At the r2SCAN meta-GGA level, AuSbS (C2/m, No. 12) shows a ⟨d⟩ from the S site to its 4 NNs of 2.615 Å.
According to r2SCAN meta-GGA, Ca4Au2S (P21/m) has a ⟨d⟩ from the S site to its 4 NNs of 2.676 Å.